When BaCoPaO$_5$ in C2/c is calculated with r2SCAN+U shifted to the HSE06 gap, the refractive index n (λ → ∞) is 2.01, the high-frequency dielectric constant is 4.02, the refractive index at 589 nm is 2.08, the birefringence Δn at long wavelengths is 0.096, the double refraction for 589 nm light is 0.116 and the V$_d$ is 16. We ran r2SCAN on Mg8In5Ga in I-4 and found that its plasma frequency ω$_p$ is 4.55 eV, its Fermi-surface rms average of v$_F$ is 6.80 ×10⁵ m/s, its ρλ is 18.2 ×10⁻¹⁶ Ω m², its minimum plasma energy ħω_p is 4.34 eV, its Drude plasma energy (maximum over directions) is 4.93 eV and its ρ × λ (best axis) is 17.6 ×10⁻¹⁶ Ω m².